First-principles data

Rh(CH₂CHCH₂)(CO)₂ adsorbate on RhSi(011) in the MnP structure type (axis setting b < a < c), Si-terminated and precovered with 7.6 Cl atoms per nm², cell cross-section 1.58 nm^2 by rev-vdW-DF2 (remark: a rough estimate, and no saddle) => penetration energy of the molecule through the preadsorbed layer vs. gas phase 0.31 eV
IrH(PF₃)₄ adsorbed on Si-terminated IrSi(011) (b < a < c) precovered with 5.1 Cl nm⁻², cell cross-section 1.57 nm^2 by r2SCAN+rVV10//rev-vdW-DF2 (remark: a rough estimate, and no saddle; the path's top lies elsewhere) => penetration energy of the molecule through the preadsorbed layer vs. gas phase 0.34 eV
SiH₃N(CH₃)₂ on the Si-terminated (101̄2) surface of NbSi₂ precovered with 6.5 Br/nm², cell cross-section 1.53 nm^2 by RPBE//rev-vdW-DF2 (remark: a rough estimate, and no saddle; the path's top lies elsewhere) => penetration energy of the molecule through the preadsorbed layer vs. gas phase 1.74 eV
N₂O adsorbed on Cl-precovered Mo(110) with 8.9 Cl atoms per nm², cell cross-section 1.12 nm^2 by RPBE//rev-vdW-DF2 (remark: a rough estimate, and no saddle) => penetration energy of the molecule through the preadsorbed layer vs. gas phase 1.31 eV
SiH₄ adsorbed on F-precovered Rh(111) with 11.9 F atoms per nm², cell cross-section 1.01 nm^2 by optB88-vdW//rev-vdW-DF2 (remark: a rough estimate, and no saddle) => penetration energy of the molecule through the preadsorbed layer vs. gas phase 0.35 eV
SiH3N(CH3)2 adsorbed on Si-terminated C54-TiSi2(111) precovered with 3.9 (Cp) per nm², cell cross-section 1.82 nm^2 by r2SCAN+rVV10//rev-vdW-DF2 (remark: the layer has a lower arrangement that the search missed; a rough estimate, and no saddle; the path's top lies elsewhere) => penetration energy of the molecule through the preadsorbed layer vs. gas phase 1.28 eV
WOCl4 adsorbed on Si-terminated tetragonal WSi2(112) precovered with 12.1 O per nm², 1.24 nm² cell by rev-vdW-DF2 (remark: may include a further rebuilding of the surface; a rough estimate, and no saddle) => penetration energy of the molecule through the preadsorbed layer vs. gas phase 1.62 eV
AlH3(N(CH3)3) adsorbed on Al/Ni-terminated NiAl(110) precovered with 3.0 Me-amd per nm², 1.64 nm² cell, Me-amd: N,N'-dimethylacetamidinate by rev-vdW-DF2 (remark: a rough estimate, and no saddle) => penetration energy of the molecule through the preadsorbed layer vs. gas phase 0.74 eV
Ru(acac)2(CO)2 adsorbed on Ru(0001) precovered with 1.9 acac per nm², 1.59 nm² cell, acac: acetylacetonate by r2SCAN+rVV10//rev-vdW-DF2 (remark: a rough estimate, and no saddle) => penetration energy of the molecule through the preadsorbed layer vs. gas phase 0.21 eV